WPt5 (Cmmm) / r2SCAN meta-GGA / unscreened plasma energy of free electrons 4.10 eV / least unscreened plasma energy over polarisations 3.49 eV / sunlight absorbed by an opaque piece 33 % / daylight through a 10 nm film 9 % / width of hyperbolic range 0.00 eV / mean interband ε2 from 800 to 2500 nm 56
NaMoF6 (C2/m) / r2SCAN+U / mean Bader charge (Na) 0.92 e / mean Bader charge (Mo) 3.02 e / mean Bader charge (F) -0.66 e
Sc5SeS4 (Immm) / r2SCAN meta-GGA / states at the Fermi level 0.53 per eV per atom
Cs3AgHg2Cl8 (P-3m1) / r2SCAN+rVV10 / electrons per atom (filled shells, Cl 3p) 5.7 / band centre from the valence band top (filled shells, Cl 3p) -2.10 eV
Mg3Rh4Bi (R-3m) / r2SCAN meta-GGA / interband ε2 (3 eV) 10 / interband ε2 (5 eV) 7.7
NaAgOsCl6 (P-31c) / r2SCAN meta-GGA / volume 23.7 Å³/atom
MgHfPd (P4/nmm) / r2SCAN meta-GGA / interband ε2 (3 eV) 14 / interband ε2 (5 eV) 6.8
LaBr3 (Cmcm) / r2SCAN+rVV10 / electron mass within layers 2.3 m_e / electron density of states mass 1.6 m_e / effective density of conduction states at 300 K 5.3e+19 per cm³ / distance to the next conduction band 0.15 eV / hole mass 0.91 m_e / hole mass within layers 0.68 m_e
La3PdN (P2/m) / r2SCAN+rVV10 / magnetisation 0.022 T / spin polarisation at Fermi level -10 %
SrIn2CrF8 (P-1) / r2SCAN+U / effective density of valence states at 300 K 6.8e+20 per cm³ / distance to the next valence band of its spin 0.43 eV / distance to the valence top of the other spin 0.94 eV
Sr3Ga10GeO20 (C2/m) / r2SCAN meta-GGA / mean Bader basin volume (Sr) 18.2 Å³ / mean Bader basin volume (Ga) 8.4 Å³ / mean Bader basin volume (Ge) 6.1 Å³ / mean Bader basin volume (O) 14.5 Å³
CeNp3S4 (Cmmm) / r2SCAN meta-GGA / calculated band gap 0.00 eV
SrZn2AlGe (I4mm) / r2SCAN meta-GGA / reflectance (450 nm) 52 % / reflectance (550 nm) 52 % / reflectance (633 nm) 47 % / reflectance (650 nm) 48 %
La4SnSeS2 (P2/m) / r2SCAN+rVV10 / permittivity at 633 nm (ε1) 2.1 / permittivity at 633 nm (ε2) 8.4
LaTaN2 (R-3m) / r2SCAN meta-GGA / interband ε2 (3 eV) 3.8 / interband ε2 (5 eV) 4.7
ScIrGe2 (Immm) / r2SCAN meta-GGA / formation energy -0.73 eV/atom